- Li3Ag3PbBr8 in R3m: G0W0 from r2SCAN offset of the lowest direct bandgap above the fundamental bandgap in one-shot GW before excitonic corrections 0.00 eV
- zinc-blende BeSe in F-43m: G0W0 from r2SCAN offset of the lowest direct bandgap above the fundamental bandgap in one-shot GW before excitonic corrections 1.79 eV
- monoclinic MgWO4 in C2/m, no. 12: G0W0 from r2SCAN offset of the lowest direct bandgap above the fundamental bandgap in one-shot GW before excitonic corrections 0.57 eV
- orthorhombic CaLu2O4 in Pnma, no. 62: G0W0 from r2SCAN offset of the lowest direct bandgap above the fundamental bandgap in one-shot GW before excitonic corrections 0.00 eV
- (As2)(S6)2(As4O6)2 in R-3m: G0W0 from r2SCAN offset of the lowest direct bandgap above the fundamental bandgap in one-shot GW before excitonic corrections 0.10 eV
- ZnThF6 in R-3m: G0W0 from r2SCAN offset of the lowest direct bandgap above the fundamental bandgap in one-shot GW before excitonic corrections 0.08 eV